Simulation summary

Ba₂Ag₂AsSb (space group P-6m2, no. 187)
functional: HSE06
elastic constant C13: 21.60 GPa
elastic constant C33: 59.52 GPa
elastic constant C44: 25.76 GPa
Poisson's ratio (Hill average): 0.228
longitudinal speed of sound in a polycrystal: 3.626 km/s
transverse speed of sound in a polycrystal: 2.152 km/s